According to GGA-PBEsol, Co3Al4 intermetallic (C2/m, no. 12) has a Co-site bond distance averaged over the first neighbor shell of 2.427 Å.
At the GGA-PBEsol level, AuCo4Al5 intermetallic (Cm, no. 8) shows a Co-site bond distance averaged over the first neighbor shell of 2.534 Å.